Calculated properties

1. wurtzite BeO (space group P63mc), B on Be's site next to a vacancy of Be, charge -1, atom: B with 4 O at 1.42 to 1.55 Å, part of the defect: r2SCAN ground-state Bader charge of B 2.37 e
2. Ti-site B in amorphous Ti₄₇N₃₃O₂₀, avg. over sites: r2SCAN (remark: a learned potential made the glass) B Bader charge 1.56 e, atomic volume of B from Bader analysis 4.2 Å^3, B magnetic moment 0 Bohr magnetons, d_min(B–X), X = any neighbouring atom 1.48 Å
3. an extra B atom in amorphous Ta36Si14N50, in one cell, at the most stable site, with nearby atoms N 1.44, N 1.52, N 1.53, Si 2.19, Ta 2.58, Ta 2.71, Ta 2.95 Å away: r2SCAN (remark: a learned potential made the glass) Bader effective charge of B 2.06 e, approximate partial molar volume of boron (per atom) 4.1 Å^3, largest single-atom displacement in the host matrix (species: N) 0.48 Å
4. NZr (space group #225), boron interstitial (Bᵢ), ground-state configuration, B kicks out N and occupies its site, 1 N neighbours, host N off lattice sites: r2SCAN net Bader charge of boron -0.78 e, V_Bader(B) 11.0 Å^3
5. bare diamond(100), with symmetric dimers (2×1), B atom (in BCl2; bonded to 2 Cl, and to C of the surface) of reacted BCl3 (split into BCl2 (on C) and Cl (on C)), coverage 0.99 per nm²: r2SCAN on r2SCAN+rVV10 geometries (remark: other products may be lower; less sure, as electrons probably drifted into a level that the hole pulls down) atoms-in-molecules (AIM) charge on B with the core vacancy present and its charge counted 0.43 e, increase in the adsorbate's Bader electron population with the core hole (an overestimate of the charge transfer) 1.23
6. AsB (space group #216): r2SCAN QTAIM atomic charge of B surrounded by 4 As 0.21 e, QTAIM atomic charge of As surrounded by 4 B -0.21 e
7. Rh (space group #225), (111) cleavage through a layer of interstitial B, B coverage 4.0 atoms nm⁻² or 1 per 4 primitive 1×1 cells of the plane, no net cell charge, cut through a 2.19 Å interlayer gap, B embedded in the bulk before separation: r2SCAN (remark: r2SCAN probably overstates the clean faces' magnetism) net Bader charge of boron 0.33 e, shortest boron-rhodium distance 2.026 Å
8. Ni2Al3 (space group P-3m1), interstitial B, most stable site, B takes a site of Ni and pushes that atom out, B next to 8 Al and 3 Ni, host Ni displaced off the lattice sites: r2SCAN net Bader charge of boron -2.16 e, V_Bader(B) 19.1 Å^3
9. wurtzite GaN (space group P63mc), B on Ga's site next to Sn on Ga's site, charge +1, atom: B with 4 N at 1.63 to 1.69 Å, part of the defect: r2SCAN ground-state Bader charge of B 2.18 e
10. h-BN (space group P63/mmc), B on N's site next to Si on B's site, at the measured lattice, charge -1: r2SCAN Q_B (Bader, single atom at r = 3.1 Å from the defect centre) 2.21 e, Q_B (Bader, single atom at r = 3.3 Å from the defect centre) 2.21 e, q_Bader(B) averaged over 2 atoms 3.6 Å from the defect center 2.22 e
11. an extra B atom in amorphous Pd80Si20, relaxed from the largest voids, mean over sites: r2SCAN (remark: a learned potential made the glass) Bader effective charge of B at its stable site, positive for electron loss 0.29 e, volume enclosed by the zero-flux surfaces around B at its equilibrium site 6.5 Å^3, on-site magnetic moment of boron in its relaxed configuration 0 Bohr magnetons, equilibrium distance between B and the closest atom 2.05 Å
12. bare (110)-oriented tungsten surface, B atom (in B2H5; bonded to 4 H and B) of the adsorbed product of the step B2H6 → H* + B2H5* (B2H6 dissociates at its B-H bond), 0.88 nm⁻² coverage: r2SCAN on r2SCAN+rVV10 geometries (remark: the product may have lower forms) ground-state Bader charge of B 1.76 e, atoms-in-molecules (AIM) charge on B with the core vacancy present and its charge counted -0.28 e, increase in the adsorbate's Bader electron population with the core hole (an overestimate of the charge transfer) 0.81